| Compound | Case | Theory | Remark | log₁₀(k_TST/s⁻¹) per bond (80 °C, [etchant] = 1 M) |
|---|---|---|---|---|
| Ga-N hydrolysis step in acidic wet etching of GaN (modeled by the Ga(OH)2(H2O)-NH2 cluster) with aqueous H3O⁺ | 3 extra explicit H2O, [etchant] = 1 M, hydrolysis pathway | PBE0-D3(BJ)/SMD//B3LYP-D4 | this method missed its lab check; the change with temperature is unreliable; the metal has fewer neighbors than in many solids, so may react far more easily than its film; the metal may hold too few waters; ωB97M-V's barriers on metals are below measured ones | 4.4 |
| Al–O bond-breaking reaction of the Al2O3 model cluster Al(OH)2(H2O)-OAl(OH)2(H2O) with HO2⁻ (O–O bond retained) in water | 3 additional explicit waters, etchant concentration 1 mol/L, via initial coordination of the entering group to the metal | ωB97M-V/C-PCM//B3LYP-D4 | this method missed its lab check; the change with temperature is unreliable; the metal has fewer neighbors than in many solids, so may react far more easily than its film; the metal may hold too few waters; ωB97M-V's barriers on metals are below measured ones; forms with a further bridge, which can be much lower, were left out | 6.3 |